Simulation summary

[r2SCAN] Pb3SnO6 [R3]: harmonic mean of the directional hole effective masses = 1.184 m_e, VRH shear modulus G = 14.59 GPa, E_VRH = 36.98 GPa, maximum zone-centre phonon frequency ω_max of the modelled cell = 559.8 1/cm, Poisson's ratio (Hill) = 0.267, longitudinal wave velocity of the polycrystalline aggregate = 2.492 km s⁻¹
[LDA (VWN)] FeIrRhGe [F-43m]: total magnetic moment per atom = 0.88 μB/atom
[PBEsol] CaAgBiO4 [I-4] (remark: doubtful): harmonic mean of the directional hole effective masses = 5.459 m_e
[LDA] NiPdAs [P-62m]: theoretical band gap = 0.00 eV